First-principles data

Formula; System; Functional; Remark; Result
surface reaction MoO₂Cl₂(ads) + SiH₃(ads) → MoO₂Cl(ads) + SiH₃Cl(ads) on Mo(321); -; rev-vdW-DF2; this method puts whole depositions too far uphill; ΔE of reaction with adsorbates at infinite separation 1.15 eV
CH₂NC* → CHNC* + H* on Ir(111); -; optB88-vdW//rev-vdW-DF2; not checked against measurements; ΔE of reaction with adsorbates at infinite separation 0.28 eV
the reaction OH* → H* + O* on Ru(0001) precovered with 5.9 I per nm²; 1.02 nm² cell; optB88-vdW//rev-vdW-DF2; not checked against measurements; ΔE of reaction with adsorbates at infinite separation -0.17 eV
the reaction CH3N* → CH2N* + H* on Ni-terminated δ-Ni2Si(100) (axes b < a < c); -; optB88-vdW//rev-vdW-DF2; not checked against measurements; ΔE of reaction with adsorbates at infinite separation 0.33 eV
ZnO(101̄0) (wurtzite, P6_3mc, bare surface); ligand transfer O* + TiF4 → O-TiF3* + F*, which hands F to a top Zn atom (originally bonded to 3 O), cell area 1.34 nm²; HSE06-D3(BJ)//r2SCAN+rVV10; "not checked against measurements; the ligand ends on another atom"; reaction energy relative to the separated reactants -2.36 eV
SiH₃Cl* dissociation into SiH₃* and Cl* on Si-terminated C54 TiSi₂(111) with 8.8 Si adatoms per nm²; A = 1.36 nm²; optB88-vdW//rev-vdW-DF2; not checked against measurements; ΔE of reaction with adsorbates at infinite separation -0.40 eV
CF₃C(O)CC(CF₃)O* → CF₂C(O)CC(CF₃)O* + F* on Cu(111); -; optB88-vdW//rev-vdW-DF2; not checked against measurements; ΔE of reaction with adsorbates at infinite separation 0.58 eV
reaction CH* → C* + H* on N-terminated ε-TaN(10-11); -; rev-vdW-DF2; not checked against measurements; ΔE of reaction with adsorbates at infinite separation 0.56 eV
borosilicate glass (Si₃₀B₈O₇₂ model, Si:B = 15:4); reaction B-O + HF → B-F + H-O of one molecule with one B-O bond, for one 1.38 Å B–O bond selected for low product energy, attacked B coordinated by 3 O, leaving O by 2 B, B–O–B angle 130°; r2SCAN+rVV10; "this method missed its lab check on reaction energies; the glass is a bond-switching model"; net reaction energy E_rxn (reference: molecule in vacuum and empty glass matrix, negative values favorable) -1.04 eV
hydroxylated α-Al₂O₃(0001) surface (15.3 bridging OH nm⁻²); "reaction O-H* + (O)2HfCl2* → (O)3HfCl* + HCl (later ligand exchange; following O-H* + HfCl4 → O-HfCl3* + HCl and then O-H* + O-HfCl3* → (O)2HfCl2* + HCl; the grafted Hf is bonded to two O and two OH of the surface), surface supercell of 1.37 nm²"; RPBE//r2SCAN+rVV10; not checked against measurements; "E_rxn to fully separated products 0.73 eV; reaction energy to separated products at the most favourable site found 0.70 eV; surface reaction energy excluding product desorption 0.88 eV; energy of desorption of the gaseous product -0.16 eV"
splitting of surface-bound OH into adsorbed hydrogen and oxygen atoms on Si-terminated tetragonal MoSi₂(112); -; rev-vdW-DF2; not checked against measurements; ΔE of reaction with adsorbates at infinite separation -0.08 eV
reaction chain-C6* → 2 CCC* on Al/Rh-terminated RhAl(110); chain-C6: a chain of bare carbon atoms; rev-vdW-DF2; not checked against measurements; ΔE of reaction with adsorbates at infinite separation 1.55 eV
reaction Ti(N(CH3)2)3Cp(NH)* → Ti(N(CH3)2)2Cp(NH)* + N(CH3)2* on N/Ti-terminated TiN(100); -; rev-vdW-DF2; this method puts whole depositions too far uphill; ΔE of reaction with adsorbates at infinite separation -1.35 eV
OH-terminated amorphous SiO₂ (4.1 OH nm⁻²); "reaction [C2H3O2]* + Mo(C6H6)2 → [C2H3O2]Mo(C6H6)* + C6H6 at a full inhibitor layer of acetic acid (bound by AcOH + OH* → C2H3O2* + H2O; 3.4 per nm²), supercell area of 1.45 nm²"; optB88-vdW//r2SCAN+rVV10; "not checked against measurements; a structure isn't fully relaxed; one patch of a glass that a learned potential made; the slab has a lower form"; ΔE_rxn (separated reactants → separated products) 1.09 eV
otherwise H-covered Si(001)-(2×1) with SB steps (rebonded); reaction GeH3SiH3(g) → GeH3* + SiH3* (dissociative adsorption) at two neighbouring rebonded atoms at a step's foot (bare Si and bare Si), surface supercell of 4.73 nm²; HSE06-D3(BJ)//r2SCAN+rVV10; "not checked against measurements; other bonds change too; the product isn't quite the equation's"; reaction energy from separated reactants to product -1.62 eV
the reaction tmm* → CH2C(CH)CH2* + H* on Al-terminated θ-CuAl2(001); tmm: trimethylenemethane; rev-vdW-DF2; "not checked against measurements; the surface itself rearranges"; ΔE of reaction with adsorbates at infinite separation 0.76 eV
the reaction Co(CH3NC(CH2)NCH3)* → Co* + CH3NC(CH2)NCH3* on Si-terminated CoSi2(111); -; rev-vdW-DF2; this method puts whole depositions too far uphill; ΔE of reaction with adsorbates at infinite separation -0.28 eV
organosilicate glass (SiCOH) with CH3/Si = 1/3 (Si₃₀C₁₀O₅₅H₃₀ model); reaction Si-CH3 + H2O → Si-OH + CH4 of one molecule with one Si-CH3 bond, at one 1.83 Å Si–C linkage selected for a low-energy saddle point, target Si bonded to 3 O and 1 C, leaving C to 3 H and 1 Si, with Si–C–X angles of 109°, 111° and 113°; r2SCAN on r2SCAN+rVV10 geometries; "the same calculation in r2SCAN+rVV10 missed its lab check on reaction energies; the glass is a bond-switching model"; energy change on reaction (starting from the free gas and the empty glass, by-product lost to the gas phase, negative if energetically favoured) -1.33 eV
amorphous Ta2O5 with 4.7 OH per nm²; "reaction O-H* + Ru(EtCp)2 → O-Ru(EtCp)* + EtCpH (Ru(EtCp)2 = bis(ethylcyclopentadienyl)ruthenium) at a full inhibitor layer of trimethoxy(propyl)silane (bound by Si(nPr)(OMe)3 + H* → SiC5H13O2* + CH4O; 1.6 per nm²), less one molecule per cell,, 1.27 nm² cell"; HSE06-D3(BJ)//r2SCAN+rVV10; "not checked against measurements; one patch of a glass that a learned potential made; the slab has a lower form"; "energy of the adsorbed products relative to the separated reactants -0.33 eV; ΔE_rxn (separated reactants → separated products) 1.54 eV"
(100)-(2×1) Si₀.₅Ge₀.₅ with one Cl on each dimer atom; "etch step (*Ge)(*Si)SiCl2 + Cl(g) → (*Si)SiCl3 + *Ge• (Cl• breaking the Si-Ge back bond, from the Si side; once the site has reacted with 1 Cl2), cell area 1.22 nm²"; rev-vdW-DF2//r2SCAN+rVV10; "not checked against measurements; includes the strain of a crowded layer; its electronic state is in doubt; one random arrangement of the alloy; without the halogen atom's spin-orbit coupling"; reaction energy relative to the separated reactants -2.27 eV
the reaction SiH2I2* → SiHI2* + H* on Si-terminated HfSi(210) (axes b < c < a); -; r2SCAN+rVV10//rev-vdW-DF2; "not checked against measurements; an adsorbate has partly split"; ΔE of reaction with adsorbates at infinite separation -0.31 eV
amorphous Si₃N₄ functionalized with NH₂ (4.3/nm²) and NH (4.3/nm²); etch step (*N)3Si(NH2) + HF(g) → (*N)2SiF(NH2) + *NH (HF breaking the Si-N back bond), Si site with initial Si-N bond lengths of 1.72, 1.75, 1.77 and 1.77 Å, cleavage of the 1.77 Å bond, 1.16 nm² surface cell; RPBE//r2SCAN+rVV10; "not checked against measurements; its edge-sharing tetrahedra may be unusually reactive; one patch of a glass that a learned potential made; one site of one small amorphous model; the surface is metastable, as it has a lower form"; product energy relative to the separated reactants -0.61 eV
the reaction Ni(iPr-amd)* → Ni(CH3CH(CH3)NC(CH2)NCH(CH3)CH3)* + H* on Si-terminated NiSi2(111); iPr-amd: N,N'-diisopropylacetamidinate; RPBE//rev-vdW-DF2; this method puts whole depositions too far uphill; ΔE of reaction with adsorbates at infinite separation 0.97 eV
clean W(110); "reaction Mo(CO)6 → Mo(CO)5* + CO* at a full inhibitor layer of hexafluoroacetylacetone (enol) (bound by Hhfac → C5HO2F6* + ½ H2; 2.0 per nm²), supercell area of 1.48 nm²"; rev-vdW-DF2//r2SCAN+rVV10; "not checked against measurements; the inhibitors move aside, over an unknown barrier"; energy of the adsorbed products relative to the separated reactants -0.67 eV
OSG (SiCOH) with two methyl groups per three Si atoms (modeled as Si₂₇C₁₈O₄₅H₅₄); reaction Si-CH3 + HF → Si-F + CH4 of one molecule with one Si-CH3 bond, one bond selected for low E_product, r = 1.84 Å, θ(Si–C–X) = 107°/112°/113°, nearest neighbors of attacked Si: 3 O and 1 C, of leaving C: 3 H and 1 Si; rev-vdW-DF2 on r2SCAN+rVV10 geometries; "the same calculation in r2SCAN+rVV10 missed its lab check on reaction energies; the glass is a bond-switching model"; energy change on reaction (starting from the free gas and the empty glass, by-product lost to the gas phase, negative if energetically favoured) -1.59 eV
β2(2×4) reconstruction of otherwise bare GaAs(001); "reaction PH2* → PH* + H* (decomposition of an adsorbed fragment; the group's H moves to a surface As atom that is three or more bonds from its site, and its P atom bonds to a surface Ga atom that is two bonds from its site) at a threefold atom at the trench's edge and the dimer atom that it bears (Ga-PH2 and As-H), surface supercell of 2.55 nm²"; r2SCAN+rVV10; not checked against measurements; reaction energy, E(products) − E(reactants) 0.81 eV
bare MgO(100); ligand transfer O* + SO2Cl2 → O-SO2Cl* + Cl*, which hands Cl to a top Mg atom (originally bonded to 5 O), 1.41 nm² cell; r2SCAN+rVV10; "not checked against measurements; the ligand ends on another atom"; reaction energy relative to the separated reactants -1.72 eV
amorphous HfO2 with 6.7 OH per nm²; "reaction [C4H9S]* + HfI4 → I* + [C4H9S]HfI3 at a full inhibitor layer of butanethiol (bound by BuSH + OH* → C4H9S* + H2O; 3.3 per nm²), 1.19 nm² cell"; ωB97M-V//r2SCAN+rVV10; "not checked against measurements; one patch of a glass that a learned potential made"; ΔE_rxn (separated reactants → separated products) -0.15 eV
loss of one H atom from adsorbed CNH to the Al/Co-terminated CoAl(110) surface, leaving CN* and H*; -; optB88-vdW//rev-vdW-DF2; not checked against measurements; ΔE of reaction with adsorbates at infinite separation -0.48 eV
scission of surface-bound CCHCHCHCCHCHC into surface-bound CHCHCHC and CCHCHC on Rh(111) predosed with N to 4.0 atoms/nm²; A = 1.01 nm²; optB88-vdW//rev-vdW-DF2; "not checked against measurements; the layer rearranges into a higher form than its reference, and a lower one may exist"; ΔE of reaction with adsorbates at infinite separation 0.52 eV
reaction Ti(CH3CH(CH2)CH3)(CH3)Cl2* + H* → Ti(CH3)Cl2* + CH3CH(CH3)CH3* on Al-terminated γ-TiAl(110); -; optB88-vdW//rev-vdW-DF2; this method puts whole depositions too far uphill; ΔE of reaction with adsorbates at infinite separation 0.06 eV
elementary step BH₂OC(CH₃)(CHC(CH₃)(O))* → BHOC(CH₃)(CHC(CH₃)(O))* + H* over the Co(0001) slab; -; RPBE//rev-vdW-DF2; not checked against measurements; ΔE of reaction with adsorbates at infinite separation -0.35 eV